DFT results

formula, space group, method, DOS effective mass m_d* of the conduction band [m0], conduction band effective density of states N_c at 300 K [cm^-3], E_CB2 − E_CB1 [eV], effective mass of holes [m0], hole density-of-states effective mass [m0], effective valence band density of states (300 K) [cm^-3]
alumohydrocalcite (CaAl2(CO3)2(OH)4·4H2O), -, r2SCAN+rVV10, 0.66, 1.4e+19, 0.24, 9.3, 8.4, 6.1e+20
TlScGeCl6, P312, r2SCAN+rVV10, 16, 1.6e+21, 0.00, 2.7, 2.4, 9.6e+19